When an O atom (bonded to 3 In and 1 Zn; 2.52 Å from the defect) at interstitial H (charge -1; as H on metal; nearest metals In at 1.8 Å, In at 2.0 Å, Ga at 2.7 Å, Zn at 2.7 Å and Zn at 3.0 Å) in glassy InGaZnO4 is calculated with r²SCAN (remark: not checked against measurements; a learned potential made the glass; usually not the lowest form at this charge; includes a lasting rearrangement of the glass; without the cell's charged background, about 0.2 eV higher per unit of positive charge; with the core hole its sign may differ), the initial-state ΔBE(O 1s) vs. the O mean in the defect-free film is -0.04 eV and the initial-state chemical shift of the O 1s XPS binding energy from the same atom's defect-free value is -0.01 eV.
When Cr_i in quartz (SiO2) (P3_221, No. 154) (in the lowest form on its migration path) is calculated with HSE06 (remark: not checked against measurements), the defect relaxation volume in charge state +2 at EF = E_VBM is 2.1 Å³ and the relaxation volume for q = +2, EF at the CBM is 35.8 Å³.